Calculated properties

Crystal  Space group  Case  Functional  Remark  Result
cuprite (Cu2O)  -  Cu vacancy (VCu), total magnetization (μB): 1 for q = 0, 0 for q = -1, metastable minimum for q = 0  HISS + one-dimensional multiphonon theory with HSE06 coupling  from an extrapolated curve; other routes probably dominate; such values missed their lab check badly, and real capture can be far faster  direct multiphonon hole capture cross-section at 300 K, charge state -1 1.1e-16 cm²
4H-SiC  -  Zn at the Si position (ZnSi), h configuration on the Si sublattice, M(q = -1) = 1 μ_B, M(q = -2) = 0 μ_B  DD-r2SCAN + one-dimensional multiphonon theory with HSE06 coupling  from an extrapolated curve; other routes probably dominate; such values missed their lab check badly, and real capture can be far faster  direct multiphonon hole capture cross-section at 300 K, charge state -2 7.1e-18 cm²
cubic In2O3  -  Y at the In position (YIn), 6-coordinate In site, mean In–O bond length 2.19 Å, spin-only moments 1 μB (charge +1) and 0 μB (charge 0)  HISS + one-dimensional multiphonon theory with HSE06 coupling  other routes probably dominate; such values missed their lab check badly, and real capture can be far faster  σ_n (direct multiphonon, 300 K, q = +1) 1.8e-23 cm²
InGaZnO4  P2/m  W–O complex (W_{In}–O_{i}), with an ordered cation distribution, In sublattice site surrounded by 6 O at 2.19 Å on average, net spin moment 1 μB when the charge is +2 and 0 μB when it is +1, in a metastable geometry when it is +2  DD-r2SCAN + one-dimensional multiphonon theory with HSE06 coupling  one charge is never the lowest (negative U); the carrier changes its orbital on the way; from an extrapolated curve; other routes probably dominate; such values missed their lab check badly, and real capture can be far faster  direct multiphonon hole capture cross-section at 300 K, charge state +1 1.1e-19 cm²
Si  -  Al–Pt complex (AlSi–PtSi), spin-polarized, total moment 1 μB at charge state 0 and 0 μB at charge state -1  HSE06 + one-dimensional multiphonon theory  the spin is unsure; from an extrapolated curve; other routes probably dominate; such values missed their lab check badly, and real capture can be far faster  σ_n (direct multiphonon, 300 K, q = 0) 6.8e-18 cm²; σ_n (direct multiphonon, 150 K, q = 0) 2.1e-19 cm²; σ_n (direct multiphonon, 450 K, q = 0) 3e-17 cm²; direct multiphonon rate coefficient for electron capture at T = 300 K into the defect with initial charge q = 0 1.4e-10 cm³/s; activation energy of the electron capture cross-section near 300 K, charge state 0 0.11 eV
wurtzite ZnO  P63mc  Ag on Zn's site next to a vacancy of O, net spin 1 μB at charge 0 and 0 μB at charge -1  DD-r2SCAN + one-dimensional multiphonon theory with HSE06 coupling  one charge is never the lowest (negative U); near or past the s-wave limit, so it only shows fast capture; such values missed their lab check badly, and real capture can be far faster  σ_n (direct multiphonon, 300 K, q = 0) 8.3e-14 cm²
GaN  -  Cd–Mg complex (CdGa–MgGa), spin-polarized, total moment 1 μB at charge state -1 and 0 μB at charge state -2  HISS + one-dimensional multiphonon theory with HSE06 coupling  the pair isn't bound at some charges; from an extrapolated curve; other routes probably dominate; such values missed their lab check badly, and real capture can be far faster  direct multiphonon hole capture cross-section at 300 K, charge state -2 1e-17 cm²
monoclinic ZrO2  P21/c  interstitial C, net spin 1 μB at charge -1 and 0 μB at charge -2, in a metastable form at charge -2  r2SCAN + one-dimensional multiphonon theory with HSE06 coupling  one charge is never the lowest (negative U); such values missed their lab check badly, and real capture can be far faster  σ_n (direct multiphonon, 300 K, q = -1) 3.3e-17 cm²
corundum (Al2O3)  -  Ga–H complex (Ga_{Al}–H_{i}), total magnetization (μB): 0 for q = +1, 1 for q = 0, metastable minimum for q = +1  HSE06 + one-dimensional multiphonon theory  one charge is never the lowest (negative U); the carrier changes its orbital on the way; one vibration describes it poorly; from an extrapolated curve; other routes probably dominate; such values missed their lab check badly, and real capture can be far faster  σ_n (direct multiphonon, 300 K, q = +1) 4.8e-19 cm²; σ_n (direct multiphonon, 150 K, q = +1) 8.3e-19 cm²; σ_n (direct multiphonon, 450 K, q = +1) 6.3e-19 cm²; direct multiphonon rate coefficient for electron capture at T = 300 K into the defect with initial charge q = +1 9.1e-12 cm³/s; activation energy of the electron capture cross-section near 300 K, charge state +1 0.00 eV
GaAs  -  N interstitial (N_{i}), total magnetization (μB): 0 for q = +1, 1 for q = 0, metastable minimum for q = +1  HSE06 + one-dimensional multiphonon theory  such values missed their lab check badly, and real capture can be far faster  direct multiphonon hole capture cross-section at 300 K, charge state 0 2.5e-15 cm²; direct multiphonon hole capture cross-section at 150 K, charge state 0 3e-15 cm²; direct multiphonon hole capture cross-section at 450 K, charge state 0 2.1e-15 cm²; nonradiative hole capture coefficient at 300 K, direct multiphonon emission, for a centre initially in charge state 0 3.9e-08 cm³/s; activation energy of the hole capture cross section near 300 K for charge state 0 -0.01 eV
monoclinic HfO2  P21/c  Si on Hf's site next to a vacancy of O, on the O site with 3 Hf neighbours at a mean 2.08 Å, net spin 0 μB at charge -2 and 1 μB at charge -3, in a metastable form at charge -3  r2SCAN + one-dimensional multiphonon theory with HSE06 coupling  a lower electronic state was found; it has rearranged away from the named sites; one charge is never the lowest (negative U); such values missed their lab check badly, and real capture can be far faster  σ_n (direct multiphonon, 300 K, q = -2) 4.1e-22 cm²
AlN  -  B–H complex (B_{Al}–H_{i}), total magnetization (μB): 1 for q = 0, 0 for q = -1, metastable minimum for q = 0  r2SCAN + one-dimensional multiphonon theory with HSE06 coupling  one charge is never the lowest (negative U); other routes probably dominate; such values missed their lab check badly, and real capture can be far faster  direct multiphonon hole capture cross-section at 300 K, charge state -1 2.8e-15 cm²
rutile TiO2  -  Co at the Ti position (CoTi), spin-polarized, total moment 3 μB at charge state +2 and 2 μB at charge state +1  DD-r2SCAN + one-dimensional multiphonon theory with HSE06 coupling  the same atoms are lower as another defect; one charge is never the lowest (negative U); the carrier changes its orbital on the way; depends on the cell's size; the host also self-traps holes; from an extrapolated curve; such values missed their lab check badly, and real capture can be far faster  direct multiphonon hole capture cross-section at 300 K, charge state +1 3e-15 cm²
β-Si3N4  P63/m  Hf on Si's site next to a vacancy of N, on the N site with 3 Si neighbours at a mean 1.74 Å, net spin 0 μB at charge -1 and 1 μB at charge -2, in a metastable form at charge -1  HISS + one-dimensional multiphonon theory with HSE06 coupling  depends on where the coupling is taken; such values missed their lab check badly, and real capture can be far faster  σ_n (direct multiphonon, 300 K, q = -1) 2.8e-19 cm²
diamond (C)  -  Ge–Mg complex (GeC–MgC), spin-polarized, total moment 1 μB at charge state -1 and 0 μB at charge state -2  HISS + one-dimensional multiphonon theory with HSE06 coupling  it has rearranged away from the named sites; the pair isn't bound at some charges; such values missed their lab check badly, and real capture can be far faster  σ_n (direct multiphonon, 300 K, q = -1) 8.3e-19 cm²
HfZrO4  Pc  Ta at the Hf position (TaHf), spin-polarized, total moment 1 μB at charge state 0 and 2 μB at charge state -1  HISS + one-dimensional multiphonon theory with HSE06 coupling  such values missed their lab check badly, and real capture can be far faster  σ_n (direct multiphonon, 300 K, q = 0) 4.5e-15 cm²
α-quartz SiO2  -  P–H complex (P_{Si}–H_{i}), spin-polarized, total moment 0 μB at charge state 0 and 1 μB at charge state -1  DD-r2SCAN + one-dimensional multiphonon theory with HSE06 coupling  one charge is never the lowest (negative U); one vibration describes it poorly; from an extrapolated curve; such values missed their lab check badly, and real capture can be far faster  σ_n (direct multiphonon, 300 K, q = 0) 1.2e-20 cm²
MgO  -  Mn at the Mg position (MnMg), spin-polarized, total moment 3 μB at charge state +2 and 4 μB at charge state +1  DD-r2SCAN + one-dimensional multiphonon theory with HSE06 coupling  other routes probably dominate; such values missed their lab check badly, and real capture can be far faster  direct multiphonon hole capture cross-section at 300 K, charge state +1 2.9e-23 cm²
monoclinic Ga2O3  -  Zn at the Ga position (ZnGa), Ga site with 4 O ligands, mean bond length 1.84 Å, net spin moment 1 μB when the charge is 0 and 0 μB when it is -1, metastable geometry at charge -1  HISS + one-dimensional multiphonon theory with HSE06 coupling  the host also self-traps holes; from an extrapolated curve; near or past the s-wave limit, so it only shows fast capture; such values missed their lab check badly, and real capture can be far faster  direct multiphonon hole capture cross-section at 300 K, charge state -1 8.6e-14 cm²
rutile GeO2  -  N at the O position (NO), total magnetization (μB): 1 for q = +4, 0 for q = +3, metastable minimum for q = +3  HISS + one-dimensional multiphonon theory with HSE06 coupling  it has rearranged away from the named sites; the same atoms are lower as another defect; one charge is never the lowest (negative U); the repulsion is overstated; such values missed their lab check badly, and real capture can be far faster  direct multiphonon hole capture cross-section at 300 K, charge state +3 3.7e-22 cm²
rutile SnO2  P42/mnm  Cr on Sn's site, net spin 2 μB at charge 0 and 3 μB at charge -1  r2SCAN + one-dimensional multiphonon theory with HSE06 coupling  other routes probably dominate; such values missed their lab check badly, and real capture can be far faster  σ_n (direct multiphonon, 300 K, q = 0) 2.2e-19 cm²; direct multiphonon hole capture cross-section at 300 K, charge state -1 9.7e-15 cm²
zircon-type ZrSiO4  -  P at the Si position (PSi), total magnetization (μB): 1 for q = 0, 0 for q = -1, metastable minimum for q = 0  r2SCAN + one-dimensional multiphonon theory with HSE06 coupling  one charge is never the lowest (negative U); it has rearranged away from the named sites; a lower electronic state was found; one vibration describes it poorly; other routes probably dominate; such values missed their lab check badly, and real capture can be far faster  direct multiphonon hole capture cross-section at 300 K, charge state -1 5.3e-20 cm²
rhombohedral LaAlO3  R-3c  Mn on Al's site, net spin 3 μB at charge +1 and 4 μB at charge 0  HISS + one-dimensional multiphonon theory with HSE06 coupling  a lower electronic state was found; the carrier changes its orbital on the way; from an extrapolated curve; other routes probably dominate; such values missed their lab check badly, and real capture can be far faster  σ_n (direct multiphonon, 300 K, q = +1) 2e-22 cm²
tetragonal SrTiO3  I4/mcm  Co at the Ti position (CoTi), total magnetization (μB): 1 for q = 0, 2 for q = -1, metastable minimum for q = -1  r2SCAN + one-dimensional multiphonon theory with HSE06 coupling  the spin is unsure; a lower electronic state was found; the carrier changes its orbital on the way; depends on the cell's size; may include a distortion of the host itself; other routes probably dominate; such values missed their lab check badly, and real capture can be far faster  direct multiphonon hole capture cross-section at 300 K, charge state -1 2.5e-15 cm²